Simulation summary

compound, symmetry, case, method, remark, result
IGZO (InGaZnO4), P2/m, "Hf substitutional on Ga, row-ordered Ga/Zn, charge state +1", r2SCAN meta-GGA, such values missed their lab check, "O 1s binding energy shift relative to defect-free bulk in the initial-state approximation (single atom 1.9 Å from the defect centre) 0.43 eV; O 1s binding energy shift from the defect-free crystal in the initial-state approximation, for one atom 2.0 Å from the defect centre (lower value of 2 site types at this distance) 0.45 eV; average initial-state O 1s core-level shift (CLS, binding-energy scale) from pristine bulk for 2 atoms in the shell 2.0 Å from the defect center, higher in value of the shell's 2 environments 0.53 eV; O 1s binding energy shift relative to defect-free bulk in the initial-state approximation (single atom 2.2 Å from the defect centre) 0.75 eV"
Rh_2 cluster supported on a MoTe2 monolayer, -, "best structure from the search, no reaction with the substrate", rev-vdW-DF2, the same calculation in r2SCAN+rVV10 missed its lab check; an atom lies within the surface; a much lower form may have been missed, cluster binding energy per atom vs. separated adatoms on the surface (positive = bound) 0.78 eV; energy required to detach a single atom from the cluster onto the bare surface as an isolated adatom 1.55 eV; formation energy per atom relative to the bulk metal 1.96 eV; Eb/n relative to isolated gas-phase atoms (positive = bound) 4.15 eV
one Ir atom on free-standing graphene with a divacancy whose 4 rim atoms each carry one H, -, -, HSE06+rVV10 on r2SCAN+rVV10 geometries, not checked against measurements; a trap on the path costs more to leave; leaving the opening costs more, cross-layer diffusion barrier starting at the landing site 1.18 eV
interstitial Ga in amorphous BN with sp²-hybridized bonding, -, "charge state q = +1, arithmetic mean over cells", r2SCAN meta-GGA, the glass is a bond-switching model, Bader net charge qB of Ga at the top of the migration barrier 0.80 e; total spin moment at the transition state (TS) of the hop 0 μ_B; dNN(Ga) at the migration transition state 2.22 Å; elastic strain energy of the glass network at the migration transition state -0.39 eV